LDA gives C2I4O2Pt2 [C2/c] (remark: doubtful: it relaxed to a cell whose proportions differ from the given one's by over 8%) an atomic volume of 24 Å^3/atom.
SevenNet-0 (machine-learned potential) predicts that Ag2GeMgS2Se2 [Fmm2] has a VRH shear modulus G of 11.40 GPa, a Young's modulus E in the Hill approximation of 31.59 GPa, a Poisson's ratio from the Hill-averaged bulk and shear moduli of 0.386, a polycrystalline longitudinal sound velocity of 3.708 km/s, a polycrystalline transverse sound velocity of 1.597 km/s and a Θ_D (elastic) of 184.1 K.